formula; system; functional; remark; result
Al(C2H5)I2 on η2-CuAl(001) with mixed Al/Cu termination (cell axes ordered b < c < a); -; detailed balance with unit sticking on optB88-vdW//rev-vdW-DF2; the same calculation in rev-vdW-DF2 missed its lab check on binding energies; "desorption rate constant at 200 °C, log10(k/s⁻¹) -7.1; desorption rate constant at 300 °C, log10(k/s⁻¹) -2.8; desorption rate constant at 400 °C, log10(k/s⁻¹) 0.2"
atomic H adsorbed on Si-terminated NiSi2(111) precovered with 5.2 CH3 per nm²; 1.15 nm² cell; rev-vdW-DF2; this method missed its lab check on clean surfaces; "reaction energy of formation from gaseous H2 -0.26 eV; change in E_ads with respect to the pristine surface (positive = less strongly bound) 0.02 eV"
a regular Si-O bond near the interface of SiO2 on 4H-SiC(11-20); 0.2 Å into the 4H-SiC from interface 1, total charge 0, reaction: Si-O + H2 → Si-H + H-O; HSE06 hybrid DFT; "one path at one site in one model; not checked against measurements"; "relative energy of the initial state (zero: separated neutral site and H2 gas molecule) 0.10 eV; apparent reaction barrier measured from the isolated neutral site and gaseous H2 3.22 eV; formation energy of the final state from the neutral site and gas-phase H2 1.79 eV"
gaseous AuCl(CO); name: carbonylchlorogold; G0W0@ωB97X-D3(BJ)//ωB97X-D3(BJ); not checked against measurements; "binding energy of occupied level 1, counted from the highest, with levels of like energy grouped 10.5 eV; binding energy of occupied level 2, counted from the highest, with levels of like energy grouped 11.1 eV; binding energy of occupied level 3, counted from the highest, with levels of like energy grouped 12.5 eV; binding energy of occupied level 4, counted from the highest, with levels of like energy grouped 12.8 eV; binding energy of occupied level 5, counted from the highest, with levels of like energy grouped 13.5 eV; binding energy of occupied level 6, counted from the highest, with levels of like energy grouped 18.0 eV"
wurtzite Al0.67Sc0.33N(0001) capacitor with short-circuited Al(111) electrodes; 8 cation planes thick, ordered alloy with zigzag chains of the rarer cation, fcc Al strained to fit the film, abrupt single-domain model, polarized from bottom to top, with one N moved from the film's outermost layer into the electrode at the top interface, one per 55 Å², neutral cell; r2SCAN+rVV10; "not checked against measurements; an electrode reconstructed"; "ΔE for N transfer (film → electrode) 2.66 eV; Bader electron transfer ΔN (defect → bottom-electrode atoms) -0.24; defect-induced Bader electron gain of the top electrode's own atoms -2.20; q_Bader of the moved N -2.46 e; moved N depth into the electrode from its first metal plane 3.04 Å"
amorphous gallium zinc oxide with an atomic Ga:Zn ratio of 1:5; Zn atom (bonded to 4 O at 1.89 to 1.99 Å), pristine structure from quench run 4; r2SCAN with semicore states; "such values missed their lab check; a learned potential made the glass; the sign means little, as η is near 1"; ⁶⁷Zn quadrupolar coupling constant C_Q -17.7 MHz
polar orthorhombic HfO2 (space group 29) with cation-site Sc at 6.25% and compensating O vacancies on 1.56% of the O sublattice; (111) film under +3% biaxial strain, one quasirandom Hf30Sc2O63 supercell, lowest of the unconstrained polarization-reversal paths found, 32 f.u. reversed; HSE06 on r2SCAN+rVV10 geometries; the saddle is unconfirmed; theoretical band gap Eg (at the transition state) 5.55 eV
one F atom replacing one O atom in a-InGaZnO4 at a reduced density of 5.24 g/cm³; charge +1, as a fluoride ion, with F bonded to Zn at 2.03 Å, In at 2.17 Å, Zn at 2.20 Å; r2SCAN meta-GGA; a learned potential made the glass; "highest harmonic frequency from a partial Hessian of the defect atoms only 339 1/cm; net Bader charge of that fluorine atom -0.78 e"